r2SCAN meta-GGA predicts that Rh3Fe2Si [Cmmm, #65] has a normalized volume derivative of the magnetic moment, (V/M)(dM/dV) of 0.49 and an incompressibility K of 217 GPa.

r2SCAN meta-GGA gives PrAuIn [P-62m] a 5p orbital population per In atom (occupied states) of 2.3 and an occupied In 5p band center relative to the Fermi level of -2.45 eV.

r²SCAN+rVV10 predicts that the 189Os Mössbauer spectrum of OsAc3Br3 [P2_1/m, #11] has an osmium isomer shift δIS (rel. to Ir-189 source) of -2.66 mm/s.

r2SCAN meta-GGA predicts that Cr2LaP2 [I4/mmm, #139] has an electric field gradient (EFG) Vzz at lanthanum nuclei of -3.54 ×10²¹ V/m², a quadrupole asymmetry parameter for lanthanum of 0.00, a modulus of the lanthanum nuclear quadrupole coupling e²Qq/h of 17.6 MHz, a highest NQR transition frequency for La of 3.78 MHz, an electric field gradient (EFG) Vzz at chromium nuclei of 2.68 ×10²¹ V/m² and a quadrupole asymmetry parameter for chromium of 0.00.

r2SCAN meta-GGA gives Pd4LaTe2 [P4_2/mnm, #136] a spectral reflectance R(λ) at 450 nm of 42 %, a spectral reflectance R(λ) at 550 nm of 46 %, a spectral reflectance R(λ) at 633 nm of 50 % and a spectral reflectance R(λ) at 650 nm of 50 %.

r²SCAN+rVV10 gives C7H5NdO7S [P-1, #2] an electron effective mass of 11.00 m_0.

r2SCAN meta-GGA predicts that Sc2FePdC [P4/mmm] has a net magnetic moment μ of 0.00 μB per atom.

r²SCAN+rVV10 gives BiAg3Te3 [R-3, #148] a mean Bader charge on silver atoms of 0.15 e, a mean Bader charge on bismuth atoms of 0.82 e and a mean Bader charge on tellurium atoms of -0.43 e.